First-principles data

compound, space group, system, theory, polarised reflectance contrast ΔR at 1064 nm [points]
Bi₂SnNa₃, No. 123, -, r2SCAN+rVV10, 29
Tm₃S₄, No. 47, -, r2SCAN+rVV10, 37
Ca2HfN2, R-3m, -, r2SCAN+rVV10, 51
Na₃C₄S, No. 156, -, r2SCAN+rVV10, 70
K3C4S, R-3m, "wavelength: 1064, thickness: 10", PBEsol, 66
CuBaPH, No. 129, -, r2SCAN+rVV10, 60
NbNa₂N₂, No. 166, -, r2SCAN+rVV10, 44
Ca2YN2, R-3m, -, r2SCAN+rVV10, 1